Within r²SCAN, amorphous zirconium lanthanum oxide (Zr0.8La0.2O1.9) (remark: a learned potential made the glass) is found to have a DC dielectric constant of 23.5.
a-SiN0.053 (2.297 g/cm3) was studied in r²SCAN (remark: a learned potential made the glass), where its DC dielectric constant equals 17.2.
Within r²SCAN, a-Ge-Se-As (35 at.% Se and 30 at.% As, balance Ge) (remark: a learned potential made the glass) is found to have a DC dielectric constant of 14.3.
Within r²SCAN, a-Ge-Se-Sb (39 at.% Se and 17 at.% Sb, balance Ge) (remark: a learned potential made the glass) is found to have a DC dielectric constant of 21.9.
Within r²SCAN, amorphous As30Ge27Se43 (remark: a learned potential made the glass) is found to have a DC dielectric constant of 12.0.
amorphous hafnium indium tin gallium oxide (In/(Hf+In+Sn+Ga) = 0.26, Sn/(Hf+In+Sn+Ga) = 0.24, Ga/(Hf+In+Sn+Ga) = 0.21) was studied in r²SCAN (remark: a learned potential made the glass), where its DC dielectric constant equals 15.8.
Within r²SCAN, a-HfSiAlON (24.6 at.% Hf, 7.7 at.% Si, 4.4 at.% Al, 47.5 at.% O and 15.8 at.% N) (remark: a learned potential made the glass) is found to have a DC dielectric constant of 15.6.
Within r²SCAN, amorphous Ga42Sn36Zn22 oxide (remark: a learned potential made the glass) is found to have a DC dielectric constant of 13.9.